- Ag32Zr7SiSe32 in I-42m: HSEsol mass per unit volume 6.06 g cm⁻³, energy relative to competing phases 46 meV per atom
- LaPdIn5 in No. 123: DFT-r2SCAN mass per unit volume 7.87 g cm⁻³, energy relative to competing phases -5 meV per atom, cohesive energy of the solid 3.43 eV atom⁻¹, DOS at the Fermi level 0.41 per eV per atom
- Cu27Se20 in No. 160: r2SCAN+rVV10 mass per unit volume 6.41 g cm⁻³, energy relative to competing phases 54 meV per atom, cohesive energy of the solid 3.65 eV atom⁻¹, DOS at the Fermi level 0.58 per eV per atom
- In4Se3S2 in No. 12: r2SCAN+rVV10 mass per unit volume 5.47 g cm⁻³, energy relative to competing phases 76 meV per atom, cohesive energy of the solid 3.39 eV atom⁻¹, DOS at the Fermi level 0.16 per eV per atom
- ditellurium pentoxide in No. 4: r2SCAN+rVV10 mass per unit volume 5.78 g cm⁻³, energy relative to competing phases -1 meV per atom, cohesive energy of the solid 3.81 eV atom⁻¹ [observed: density = 5.69 g/cm³]
- Y3GeS2 in No. 164: r2SCAN+rVV10 mass per unit volume 4.95 g cm⁻³, energy relative to competing phases 63 meV per atom, cohesive energy of the solid 5.79 eV atom⁻¹, DOS at the Fermi level 0.29 per eV per atom
- PrCdAsO in P4/nmm: HSE06+D3 mass per unit volume 7.36 g cm⁻³, energy relative to competing phases -73 meV per atom
- Mg2HfIn3 in No. 65: DFT-r2SCAN mass per unit volume 7.36 g cm⁻³, energy relative to competing phases 8 meV per atom, cohesive energy of the solid 3.02 eV atom⁻¹, DOS at the Fermi level 0.31 per eV per atom
- MgNiO2 in No. 166: r2SCAN+U mass per unit volume 5.18 g cm⁻³, energy relative to competing phases 10 meV per atom
- (NO2)7Sb8(PO2)F48 in Immm: optB86b-vdW mass per unit volume 3.41 g cm⁻³, energy relative to competing phases 49 meV per atom
- C3S2 in Cmce: r2SCAN+rVV10 mass per unit volume 1.62 g cm⁻³, energy relative to competing phases 661 meV per atom, cohesive energy of the solid 5.20 eV atom⁻¹
- α-dicobalt silicide: DFT-r2SCAN mass per unit volume 7.75 g cm⁻³, energy relative to competing phases 5 meV per atom, cohesive energy of the solid 5.00 eV atom⁻¹, DOS at the Fermi level 0.47 per eV per atom [observed: density = 7.28 g/cm³ (C37)]
- HfTaSe in P4/nmm: DFT-r2SCAN mass per unit volume 11.80 g cm⁻³, energy relative to competing phases 29 meV per atom, cohesive energy of the solid 6.48 eV atom⁻¹, DOS at the Fermi level 0.68 per eV per atom
- In4As3P in No. 215: DFT-r2SCAN mass per unit volume 5.34 g cm⁻³, energy relative to competing phases 4 meV per atom, cohesive energy of the solid 3.08 eV atom⁻¹
- NaCuTe in No. 129: r2SCAN+rVV10 mass per unit volume 5.37 g cm⁻³, energy relative to competing phases 30 meV per atom, cohesive energy of the solid 3.16 eV atom⁻¹
- Y3C2 in No. 164: DFT-r2SCAN mass per unit volume 4.54 g cm⁻³, energy relative to competing phases 10 meV per atom, cohesive energy of the solid 5.94 eV atom⁻¹, DOS at the Fermi level 0.32 per eV per atom
- ScW7Mo24 in No. 225: DFT-r2SCAN mass per unit volume 11.94 g cm⁻³, energy relative to competing phases 0 meV per atom, cohesive energy of the solid 6.10 eV atom⁻¹, DOS at the Fermi level 0.39 per eV per atom
- CaAg2Bi2 in P4/nmm: DFT-r2SCAN mass per unit volume 8.13 g cm⁻³, energy relative to competing phases 121 meV per atom, cohesive energy of the solid 2.75 eV atom⁻¹, DOS at the Fermi level 0.23 per eV per atom
- Ni2VTe3 in No. 194: DFT-r2SCAN mass per unit volume 7.53 g cm⁻³, energy relative to competing phases 103 meV per atom, cohesive energy of the solid 3.72 eV atom⁻¹, DOS at the Fermi level 0.63 per eV per atom
- MgSnAsP in No. 24: DFT-r2SCAN mass per unit volume 3.94 g cm⁻³, energy relative to competing phases 3 meV per atom, cohesive energy of the solid 3.21 eV atom⁻¹
- ZrTiCu in No. 107: DFT-r2SCAN mass per unit volume 6.52 g cm⁻³, energy relative to competing phases 16 meV per atom, cohesive energy of the solid 4.86 eV atom⁻¹, DOS at the Fermi level 0.49 per eV per atom
- In2GeSe in P21/m: r2SCAN+rVV10 mass per unit volume 5.80 g cm⁻³, energy relative to competing phases 132 meV per atom, cohesive energy of the solid 3.20 eV atom⁻¹, DOS at the Fermi level 0.21 per eV per atom
- PrTa3O9 in No. 11: DFT-r2SCAN mass per unit volume 8.13 g cm⁻³, energy relative to competing phases -8 meV per atom
- Er2V2O7 in Fd-3m: DFT-r2SCAN mass per unit volume 7.44 g cm⁻³, energy relative to competing phases 46 meV per atom, DOS at the Fermi level 0.06 per eV per atom
- ZnIn2SnP4 in No. 121: r2SCAN+rVV10 mass per unit volume 4.67 g cm⁻³, energy relative to competing phases 8 meV per atom, cohesive energy of the solid 3.38 eV atom⁻¹
- PrEu in No. 187: DFT-r2SCAN mass per unit volume 6.36 g cm⁻³, energy relative to competing phases 13 meV per atom, DOS at the Fermi level 1.34 per eV per atom
- WMo7 in P4/mmm: DFT-r2SCAN mass per unit volume 11.34 g cm⁻³, energy relative to competing phases 2 meV per atom, cohesive energy of the solid 5.92 eV atom⁻¹, DOS at the Fermi level 0.56 per eV per atom
- Mg3ZnSe4 in P-43m: DFT-r2SCAN mass per unit volume 3.72 g cm⁻³, energy relative to competing phases 15 meV per atom, cohesive energy of the solid 3.39 eV atom⁻¹
- gallium selenide in No. 139: r2SCAN+rVV10 mass per unit volume 6.13 g cm⁻³, energy relative to competing phases 227 meV per atom, cohesive energy of the solid 3.32 eV atom⁻¹, DOS at the Fermi level 0.06 per eV per atom [observed: GaSe (hexagonal, layered): density = 5.03 g/cm³]
- Cu2ZnIn2S5 in Cm: DFT-r2SCAN mass per unit volume 4.63 g cm⁻³, energy relative to competing phases 12 meV per atom, cohesive energy of the solid 3.58 eV atom⁻¹
- BiInS2 in No. 11: r2SCAN+rVV10 mass per unit volume 6.10 g cm⁻³, energy relative to competing phases 23 meV per atom, cohesive energy of the solid 3.39 eV atom⁻¹
- Nd3BiO6 in No. 148: DFT-r2SCAN mass per unit volume 7.09 g cm⁻³, energy relative to competing phases 59 meV per atom